cerium thorium oxide CeThO₄ (I4₁/amd, tetragonal), ion: Cu, by: interstitial, directions: 1 | r2SCAN (on a learned potential's structures, which DFT didn't relax again where its forces were small, with any size correction from that potential's own relaxations) | lowest energy barrier for long-range migration of interstitial Cu: 1.88 eV
LuGaO3 (R-3), ion: Cu, by: interstitial, directions: 1 | r2SCAN (on a learned potential's structures, which DFT didn't relax again where its forces were small, with any size correction from that potential's own relaxations) | lowest energy barrier for long-range migration of interstitial Cu: 1.35 eV
magnesium tantalum oxide MgTa₂O₆ (P4₂/mnm, tetragonal), ion: Cu, by: interstitial, directions: 1 | r2SCAN (on a learned potential's structures, which DFT didn't relax again where its forces were small, with any size correction from that potential's own relaxations) | lowest energy barrier for long-range migration of interstitial Cu: 0.48 eV
barium hafnium tantalum oxide Ba₈Hf₃Ta₄O₂₄ (Cmmm, orthorhombic), ion: Cu, by: interstitial, directions: 1 | r2SCAN (on a learned potential's structures, which DFT didn't relax again where its forces were small, with any size correction from that potential's own relaxations) | lowest energy barrier for long-range migration of interstitial Cu: 3.93 eV
Al2Ge3O9 (P-1), ion: Cu, by: interstitial, directions: 1 | r2SCAN (on a learned potential's structures, which DFT didn't relax again where its forces were small, with any size correction from that potential's own relaxations) | lowest energy barrier for long-range migration of interstitial Cu: 0.66 eV
barium titanium oxide BaTiO₃ (P6₃/mmc, hexagonal), ion: Cu, by: interstitial, directions: 1 | r2SCAN (on a learned potential's structures, which DFT didn't relax again where its forces were small, with any size correction from that potential's own relaxations) | lowest energy barrier for long-range migration of interstitial Cu: 2.88 eV
sodium calcium yttrium oxide NaCa₂YO₄ (I4₁/amd, tetragonal), ion: Cu, by: interstitial, directions: 1 | r2SCAN (on a learned potential's structures, which DFT didn't relax again where its forces were small, with any size correction from that potential's own relaxations) | lowest energy barrier for long-range migration of interstitial Cu: 1.75 eV
Ba₆Ti₃Te₂O₁₈ (Immm, orthorhombic), ion: Cu, by: interstitial, directions: 1 | r2SCAN (on a learned potential's structures, which DFT didn't relax again where its forces were small, with any size correction from that potential's own relaxations) | lowest energy barrier for long-range migration of interstitial Cu: 3.88 eV
Hf3GeO8 (I-42m), ion: Cu, by: interstitial, directions: 1 | r2SCAN (on a learned potential's structures, which DFT didn't relax again where its forces were small, with any size correction from that potential's own relaxations) | lowest energy barrier for long-range migration of interstitial Cu: 1.14 eV
Si₃₉C₄₁ (P-4, tetragonal), ion: Cu, by: interstitial, directions: 1 | r2SCAN (on a learned potential's structures, which DFT didn't relax again where its forces were small, with any size correction from that potential's own relaxations) | lowest energy barrier for long-range migration of interstitial Cu: 2.45 eV
nickel vanadium oxide Ni₃V₂O₈ (P2₁/c, monoclinic) | r2SCAN+U (on a learned potential's structures, which DFT didn't relax again where its forces were small, with any size correction from that potential's own relaxations) (remark: here with no correction for the supercell's size) | lowest energy barrier for long-range migration of interstitial Cu: 2.73 eV
thorium neptunium oxide ThNp₃O₈ (Pm-3m, cubic), ion: Cu, by: interstitial, directions: 1 | r2SCAN (on a learned potential's structures, which DFT didn't relax again where its forces were small, with any size correction from that potential's own relaxations) | lowest energy barrier for long-range migration of interstitial Cu: 2.46 eV
pyrochlore Gd₂Sn₂O₇, ion: Cu, by: interstitial, directions: 1 | r2SCAN (on a learned potential's structures, which DFT didn't relax again where its forces were small, with any size correction from that potential's own relaxations) | lowest energy barrier for long-range migration of interstitial Cu: 1.51 eV